Simulation summary

compound & case & theory & remark & energy barrier for collective wall migration by one step (O remains in its cation tetrahedron) [mJ/m²] \\
\hline
180° DW on (010) in o-ZrO2 (Pca21) & with the tetragonal pattern kept and the polar layers in register, under +1% biaxial strain normal to the polar axis & LDA on r2SCAN+rVV10 geometries & not checked against measurements; may be far too low, as this method favours a form midway through the step & 9.8 \\